Calculated properties

- hydroxylated (1̄11) surface of monoclinic HfO₂ with 2.3 terminal and 2.3 bridging OH groups per nm², O atom (bonded to C, and to Hf of the surface; accepting an H bond from O) of intact adsorbed 2,2,6,6-tetramethyl-3,5-heptanedione (enol), adsorbed at an areal density of 0.57/nm²: PBEsol ΔSCF on r2SCAN+rVV10 geometries (remark: not checked against measurements; at best metastable, as a reacted form is lower) core-level O 1s binding-energy shift (relative to O bonded to C in gaseous Hthd) 0.31 eV
- product-side complex on the gas-phase ligand-exchange pathway from TaH(CH₃)₃Cl + SiH₄ to TaH₂(CH₃)₃ + SiH₃Cl, spin multiplicity 1: PW6B95-D3(BJ)//ωB97X-D3(BJ) (remark: not checked against measurements) H − H(separated reactants) at 298 K 3.5 kJ mol⁻¹
- gaseous CCl2, name: dichloromethylene: G0W0@ωB97X-D3(BJ)//ωB97X-D3(BJ) (remark: not checked against measurements) IE of occupied level 7, numbered from the top with degenerate levels merged 26.2 eV, IE of occupied level 8, numbered from the top with degenerate levels merged 28.7 eV
- Hf-O bond scission by aqueous OH⁻ in HfF₃-OSi(OH)₃ (a model cluster for Hf silicate), 3 additional explicit water molecules, 1 M etchant, hydrolysis: ωB97M-V/C-PCM//B3LYP-D4 (remark: this method missed its lab check; the change with temperature is unreliable; the metal has fewer neighbors than in many solids, so may react far more easily than its film; the metal may hold too few waters; ωB97M-V's barriers on metals are below measured ones; forms with a further bridge, which can be much lower, were left out) decadic logarithm of the Eyring–Polanyi rate per bond in s⁻¹ at 80 °C with etchant at 1 mol dm⁻³ 2.6
- gas-phase dissociation Co(acac)(C2H4) → Co(acac) + C2H4, acac: acetylacetonato: r2SCAN-D4//ωB97X-D3(BJ) (remark: not checked against measurements) energy required to break the bond at T = 0 K 2.02 eV
- GaAs(110) slab, initially bare, with Cl surface coverage of 3.0 atoms per square nanometre, surface area of 1.35 nm² per cell: r2SCAN+rVV10 (remark: a rebuilt layer, which a real surface needn't reach; from a provisional projection) initial-state average ICOHP of the back bonds to As left unbroken, for surface Ga that gains 1 added Cl neighbors -5.17 eV, mean ICOHP of the intact Ga–As back bonds after modification, for surface Ga bonded to 1 added Cl -5.15 eV
- interstitial H near the Si(001)/Al₂O₃ interface, 6.3 Å into the amorphous Al2O3 from interface 1, the upper (001) face of Si against Al2O3, bonded to 1 O at charge +1, bonded to 2 Al at charge -1: TASK (remark: one site in one model; includes a wider rearrangement of the stack; not converged with the cell's size; its depth differs with its charge; the same calculation in HSE06 missed its lab check) thermodynamic transition level ε(+1/-1) relative to the Si valence band maximum 0.83 eV
- AbC/CbA-stacked PtSSe over HfS₂ (Se, Pt and S planes from the bottom up), stacking notation starts at the bottom, capitals mark anions, common in-plane lattice imposed on the layers: DFT-LDA (remark: not checked against measurements) E_tot − E_tot(AbC AcB stacking) 68.45 meV per unit cell, vdW gap d_vdW (atomic plane to atomic plane) 3.502 Å, potential step ΔV (upper minus lower vacuum) -439.1 mV
- non-crystalline In-Zn oxide of metal composition In:Zn = 2:1, O atom (neighbours In at 2.08 Å (which has 6 O), In at 2.12 Å (5 O), In at 2.14 Å (5 O)), defect-free, melt-quenched sample 4, broadened by 1 eV, energy scale aligned to the experimental peak of ZnO: LAK with a full core hole on r2SCAN geometries (remark: such values missed their lab check; a learned potential made the glass) leading-edge position of the O K-edge XAS at σ_abs = 0.25 Mb 531.07 eV, O K-edge absorption centroid position in the 528–548 eV window 538.16 eV, energy position of peak 1 of 2 in the O K-edge X-ray absorption near-edge structure 532.8 eV, hν at the 2nd of 2 O K-edge absorption maxima 538.8 eV
- gas-phase dissociative electron attachment e⁻ + Fe(C2Me2)(CO)4 → Fe(CO)4⁻ + MeC≡CMe, C2Me2: 2-butyne: PBE0-D3(BJ)//ωB97X-D3(BJ) (remark: not checked against measurements; the double hybrid and the other functionals disagree) thermochemical threshold E_th(0 K) -1.14 eV
- non-crystalline Ga-Zn oxide of metal composition Ga:Zn = 5:1, O atom (bonded to 3 Ga and 1 Zn; 3.66 Å from the defect) at an O vacancy with one H 2.4 Å away (charge -1; as H on metal; the missing O was bonded to 3 Ga; the metals nearest to the vacant site are Ga at 1.5 Å, Ga at 1.7 Å, Ga at 2.1 Å, Ga at 3.1 Å and Zn at 3.4 Å): LAK on r2SCAN geometries (remark: such values missed their lab check; a learned potential made the glass; metals trap two of the electrons; the sign means little, as η is near 1) electric quadrupole coupling constant C_Q of the O-17 nucleus 1.26 MHz
- amorphous HfO2 on amorphous SiO2, Si atom (bonded to 4 O at 1.61 to 1.67 Å; 2.6 Å from the defect's centre; 0.2 Å into the amorphous HfO2 from the interface) at interstitial H (charge +1; 0.9 Å into the amorphous SiO2 from the interface) in a stack: r2SCAN ΔSCF on HSE06 geometries (remark: atoms' shifts narrowly missed their lab check; one small model of the interface; the frozen core made Si's shifts 12% too large in test molecules; includes this model's interface dipole) silicon 2p binding energy minus its average over the interior of the amorphous SiO₂ lacking the defect 0.10 eV
- Si0.5Ge0.5(100)-(2×1), with one H on each dimer atom, etch step (*Ge)2(*GeH)SiF + HF(g) + H2O(g) → (*Ge)(*GeH)SiF2 + *GeH + H2O(g) (HF breaking the Si-Ge back bond, with H2O as the proton's relay), at the Si that starts bonded to F at 1.61, Ge at 2.38, Ge at 2.39 and Ge at 2.45 Å, whose 2.39 Å bond breaks, 1.22 nm² cell: r2SCAN+rVV10 (remark: its k-points omit Γ, so the gap may be too wide; one random arrangement of the alloy) theoretical HOMO–LUMO gap of the thin slab before the step, including surface states 1.64 eV, theoretical thin-slab E_gap incl. surface states after reaction and desorption of any volatile product 1.75 eV
- Ag_Cu at the θ-CuAl₂(001)/TiN(001) CSL interface with Al termination of the θ-CuAl₂, areal solute density 1/0.72 nm⁻², commensurate 1:4 surface cells, θ = 0°, ε(TiN) = 0.3%, 0.3%: r2SCAN meta-GGA (remark: this method missed its lab check; an idealized interface, with no sites tried inside the TiN) solute-induced change in the work of separation per solute atom in the Rice-Wang model, solute on the TiN side after fracture (negative = embrittling) 2.06 eV, W_sep(segregated) − W_sep(clean) per unit area, solute on the TiN fracture surface 0.46 J m⁻²
- an extra B atom in amorphous Ta4N5, mean over cells, without zero-point energy: r2SCAN meta-GGA (remark: not checked against measurements; a most stable site has a host atom moved to another place, and a lower one may have been missed; the chain of hops may not join up in DFT; for H in metallic glasses such barriers are mostly above the measured ones; a learned potential made the glass) diffusivity activation energy (E_a) 3.03 eV
- the reactant complex of the gas-phase protolysis Nb(NH2)2Cl3 + NH3 → Nb(NH2)3Cl2 + HCl, singlet: r2SCAN-D4//ωB97X-D3(BJ) (remark: not checked against measurements) H − H(separated reactants) at 298 K -91.7 kJ mol⁻¹